DFT results

Within HSE06 on r²SCAN geometries, an In atom (bonded to 6 O at 2.07 to 2.36 Å) in amorphous In-Ga-O with In:Ga = 1:1 (quenched sample no. 8, free of defects) (remark: such values missed their lab check, which had only other elements; a learned potential made the glass) is found to have a C_Q(¹¹⁵In) of 187 MHz.
An In atom (bonded to 6 O; 3.93 Å from the defect) at an O vacancy (charge 0; the missing O was bonded to 2 Ga; nearest metals Ga at 1.7 Å, Ga at 1.7 Å, Zn at 2.7 Å, Ga at 2.9 Å and Zn at 3.1 Å) in a-InGaZnO (In:Ga:Zn = 1:4:1) was studied in LAK on r²SCAN geometries (remark: such values missed their lab check, which had only other elements; a learned potential made the glass), where its C_Q(¹¹⁵In) equals 104 MHz.
An In atom (bonded to 6 O; 3.87 Å from the defect) at an O vacancy holding one H (charge -1; as H on metal; the missing O was bonded to 4 In; nearest metals In at 1.9 Å, In at 1.9 Å, In at 2.2 Å, In at 2.7 Å and In at 3.9 Å) in a-InGaZnO (In:Ga:Zn = 4:1:1) was studied in r²SCAN (remark: such values missed their lab check, which had only other elements; a learned potential made the glass; it may ionize in a larger cell; metals trap two of the electrons, and in HSE06 such forms are almost never as stable as charge +1), where its C_Q(¹¹⁵In) equals -191 MHz and its electric field gradient asymmetry parameter equals 0.52.
Within HSE06 on r²SCAN geometries, an In atom (bonded to 5 O; to 6 O without the defect; 2.52 Å from the defect) at an O vacancy (charge +2; the missing O was bonded to 3 In and 1 Zn; nearest metals Zn at 2.1 Å, In at 2.4 Å, In at 2.5 Å, In at 2.6 Å and In at 3.1 Å) in amorphous In-Zn oxide (In:Zn = 5:1) (remark: such values missed their lab check, which had only other elements; a learned potential made the glass) is found to have a C_Q(¹¹⁵In) of 260 MHz.
Within r²SCAN, an In atom (bonded to 4 O and 1 H; to 5 O without the defect; 1.95 Å from the defect) at an O vacancy holding one H (charge +1; as H on metal; the missing O was bonded to 2 In and 2 Zn; nearest metals Zn at 1.9 Å, In at 2.1 Å, In at 2.2 Å, Zn at 2.7 Å and Zn at 3.4 Å) in amorphous In-Zn-O with In:Zn = 1:2 (remark: such values missed their lab check, which had only other elements; a learned potential made the glass; includes a lasting rearrangement of the glass) is found to have a C_Q(¹¹⁵In) of 253 MHz and an electric field gradient asymmetry parameter of 0.46.
Within HSE06 on r²SCAN geometries, an In atom (bonded to 4 O; 3.36 Å from the defect) at interstitial H (charge +1; as a hydroxyl; nearest metals In at 2.5 Å, In at 2.6 Å, In at 2.6 Å, In at 2.8 Å and In at 3.1 Å) in a-InGaZnO (In:Ga:Zn = 10:1:1) (remark: such values missed their lab check, which had only other elements; a learned potential made the glass; includes a lasting rearrangement of the glass) is found to have a C_Q(¹¹⁵In) of 330 MHz.
An In atom (bonded to 4 O; to 5 O without the defect; 2.58 Å from the defect) at an O vacancy (charge +2; the missing O was bonded to 4 In; nearest metals In at 2.2 Å, In at 2.6 Å, In at 2.7 Å, In at 3.1 Å and In at 3.6 Å) in a-InGaZnO (In:Ga:Zn = 3:1:1) was studied in r²SCAN (remark: such values missed their lab check, which had only other elements; a learned potential made the glass), where its C_Q(¹¹⁵In) equals 289 MHz and its electric field gradient asymmetry parameter equals 0.40.
An In atom (bonded to 6 O at 2.06 to 2.40 Å) in amorphous In-Zn-O with In:Zn = 2:1 (quenched sample no. 5, free of defects) was studied in HSE06 on r²SCAN geometries (remark: such values missed their lab check, which had only other elements; a learned potential made the glass; the sign means little, as η is near 1), where its C_Q(¹¹⁵In) equals -241 MHz.
Within HSE06 on r²SCAN geometries, an In atom (with a share of the trapped electrons; neighbours O at 2.14, 2.31, 2.31 and 2.45 Å; nearest metal In at 2.91 Å; 4.28 Å from the defect) at interstitial H (charge -1; as a hydroxyl; nearest metals Ga at 2.7 Å, Ga at 2.7 Å, In at 2.8 Å, In at 2.8 Å and Ga at 3.2 Å) in amorphous In-Ga-O with In:Ga = 3:1 (remark: such values missed their lab check, which had only other elements; a learned potential made the glass; metals trap two of the electrons, and in HSE06 such forms are almost never as stable as charge +1; includes a lasting rearrangement of the glass; the sign means little, as η is near 1) is found to have a C_Q(¹¹⁵In) of -351 MHz and an electric field gradient asymmetry parameter of 0.98.
An In atom (with a share of the trapped electrons; neighbours O at 2.12, 2.19, 2.24 and 2.45 Å; nearest metal Zn at 2.67 Å; 4.18 Å from the defect) at interstitial H (charge -1; as a hydroxyl; nearest metals Ga at 2.3 Å, In at 2.8 Å, In at 2.8 Å, In at 2.9 Å and Ga at 2.9 Å) in a-InGaZnO (In:Ga:Zn = 2:3:1) was studied in r²SCAN (remark: such values missed their lab check, which had only other elements; a learned potential made the glass; metals trap two of the electrons, and in HSE06 such forms are almost never as stable as charge +1; includes a lasting rearrangement of the glass; the sign means little, as η is near 1), where its C_Q(¹¹⁵In) equals 268 MHz and its electric field gradient asymmetry parameter equals 0.96.
Within LAK on r²SCAN geometries, an In atom (bonded to 6 O; 2.50 Å from the defect) at interstitial H (charge +1; as a hydroxyl; nearest metals Zn at 2.4 Å, In at 2.5 Å, Zn at 2.5 Å, Ga at 2.6 Å and Zn at 2.7 Å) in amorphous In-Ga-Zn oxide (In:Ga:Zn = 3:2:1) (remark: such values missed their lab check, which had only other elements; a learned potential made the glass) is found to have a C_Q(¹¹⁵In) of -78 MHz.
Within LAK on r²SCAN geometries, an In atom (with a share of the trapped electrons; neighbours O at 2.12, 2.18, 2.30 and 2.52 Å; nearest metal Zn at 3.11 Å; 3.77 Å from the defect) at interstitial H (charge -1; as a hydroxyl; nearest metals Zn at 2.5 Å, Zn at 2.8 Å, In at 2.8 Å, In at 2.8 Å and Zn at 2.8 Å) in a-InGaZnO (In:Ga:Zn = 5:1:3) (remark: such values missed their lab check, which had only other elements; a learned potential made the glass; it may ionize in a larger cell; metals trap two of the electrons, and in HSE06 such forms are almost never as stable as charge +1; includes a lasting rearrangement of the glass; the sign means little, as η is near 1) is found to have a C_Q(¹¹⁵In) of -200 MHz and an electric field gradient asymmetry parameter of 0.84.
An In atom (bonded to 5 O at 2.04 to 2.21 Å) in amorphous In-Zn-O with In:Zn = 1:3 (quenched sample no. 5, free of defects) was studied in r²SCAN (remark: such values missed their lab check, which had only other elements; a learned potential made the glass; the sign means little, as η is near 1), where its C_Q(¹¹⁵In) equals 294 MHz and its electric field gradient asymmetry parameter equals 0.93.
Within r²SCAN, an In atom (bonded to 4 O; to 6 O without the defect; 2.84 Å from the defect) at an O vacancy holding one H (charge -1; as H on metal; the missing O was bonded to 2 In and 1 Ga; nearest metals Ga at 1.6 Å, In at 1.6 Å, In at 2.8 Å, Ga at 3.2 Å and Zn at 3.5 Å) in a-InGaZnO (In:Ga:Zn = 2:1:2) (remark: such values missed their lab check, which had only other elements; a learned potential made the glass; it may ionize in a larger cell; metals trap two of the electrons, and in HSE06 such forms are almost never as stable as charge +1) is found to have a C_Q(¹¹⁵In) of 310 MHz and an electric field gradient asymmetry parameter of 0.45.
Within r²SCAN, an In atom (bonded to 6 O at 2.11 to 2.38 Å) (the higher in coupling of 2 such) in a-InGaZnO (In:Ga:Zn = 1:2:1) (quenched sample no. 7, free of defects) (remark: such values missed their lab check, which had only other elements; a learned potential made the glass; the sign means little, as η is near 1) is found to have a C_Q(¹¹⁵In) of 171 MHz and an electric field gradient asymmetry parameter of 0.90.
An In atom (bonded to 7 O; to 6 O without the defect; 3.65 Å from the defect) at interstitial H (charge -1; as a hydroxyl; nearest metals In at 2.6 Å, In at 2.6 Å, In at 2.8 Å, In at 2.9 Å and In at 3.3 Å) in amorphous In-Ga-O with In:Ga = 2:1 was studied in r²SCAN (remark: such values missed their lab check, which had only other elements; a learned potential made the glass; metals trap two of the electrons, and in HSE06 such forms are almost never as stable as charge +1), where its C_Q(¹¹⁵In) equals -224 MHz and its electric field gradient asymmetry parameter equals 0.89.
An In atom (with a share of the trapped electrons; neighbours O at 2.17, 2.18, 2.50 and 2.53 Å; nearest metal Zn at 2.66 Å; 1.79 Å from the defect) at an O vacancy holding one H (charge -1; as H on metal; the missing O was bonded to 1 In and 3 Zn; nearest metals Zn at 1.7 Å, In at 1.8 Å, Zn at 2.2 Å, Zn at 2.5 Å and Zn at 3.5 Å) in a-InGaZnO (In:Ga:Zn = 1:1:2) was studied in r²SCAN (remark: such values missed their lab check, which had only other elements; a learned potential made the glass; it may ionize in a larger cell; metals trap two of the electrons, and in HSE06 such forms are almost never as stable as charge +1; the sign means little, as η is near 1), where its C_Q(¹¹⁵In) equals 258 MHz and its electric field gradient asymmetry parameter equals 0.92.
Within LAK on r²SCAN geometries, an In atom (bonded to 5 O; 3.98 Å from the defect) at an O vacancy holding one H (charge -1; as H on metal; the missing O was bonded to 1 In, 2 Ga and 1 Zn; nearest metals Ga at 1.6 Å, Ga at 1.6 Å, Zn at 2.1 Å, In at 2.1 Å and In at 3.7 Å) in a-InGaZnO (In:Ga:Zn = 2:1:1) (remark: such values missed their lab check, which had only other elements; a learned potential made the glass; it may ionize in a larger cell; metals trap two of the electrons, and in HSE06 such forms are almost never as stable as charge +1) is found to have a C_Q(¹¹⁵In) of 220 MHz.
An In atom (bonded to 6 O at 2.10 to 2.33 Å) in amorphous In-Ga oxide (In:Ga = 1:2) (defect-free, quenched sample 4) was studied in HSE06 on r²SCAN geometries (remark: such values missed their lab check, which had only other elements; a learned potential made the glass), where its C_Q(¹¹⁵In) equals -162 MHz.
An In atom (bonded to 6 O; 2.71 Å from the defect) at interstitial H (charge -1; as a hydroxyl; nearest metals In at 2.6 Å, In at 2.7 Å, In at 2.7 Å, In at 2.7 Å and In at 2.9 Å) in a-In2O3 was studied in LAK on r²SCAN geometries (remark: such values missed their lab check, which had only other elements; a learned potential made the glass; it may ionize in a larger cell; metals trap two of the electrons, and in HSE06 such forms are almost never as stable as charge +1), where its C_Q(¹¹⁵In) equals 83 MHz.
Within HSE06 on r²SCAN geometries, an In atom (bonded to 5 O; 2.96 Å from the defect) at an O vacancy with one H 2.0 Å away (charge -1; as H on metal; the missing O was bonded to 3 In and 1 Zn; the metals nearest to the vacant site are Zn at 1.5 Å, In at 2.0 Å, In at 2.3 Å, In at 2.8 Å and In at 3.0 Å) in amorphous In-Zn oxide (In:Zn = 1:1) (remark: such values missed their lab check, which had only other elements; a learned potential made the glass; it may ionize in a larger cell; metals trap two of the electrons, and in HSE06 such forms are almost never as stable as charge +1) is found to have a C_Q(¹¹⁵In) of -87 MHz.
Within LAK on r²SCAN geometries, an In atom (neighbours O at 2.06, 2.07, 2.24, 2.25 and 2.42 Å; H at 1.95 Å; nearest metal In at 3.12 Å; 1.95 Å from the defect) at an O vacancy holding two H (charge +2; as one H on metal and a hydroxyl; the missing O was bonded to 2 In and 2 Zn; nearest metals In at 2.1 Å, In at 2.2 Å, Zn at 2.6 Å, Zn at 3.1 Å and Zn at 3.2 Å) in a-InGaZnO (In:Ga:Zn = 2:1:3) (remark: such values missed their lab check, which had only other elements; a learned potential made the glass) is found to have a C_Q(¹¹⁵In) of 275 MHz and an electric field gradient asymmetry parameter of 0.26.
Within r²SCAN, an In atom (bonded to 6 O at 2.13 to 2.29 Å) in amorphous In-Zn-O with In:Zn = 1:5 (quenched sample no. 5, free of defects) (remark: such values missed their lab check, which had only other elements; a learned potential made the glass) is found to have a C_Q(¹¹⁵In) of 165 MHz and an electric field gradient asymmetry parameter of 0.41.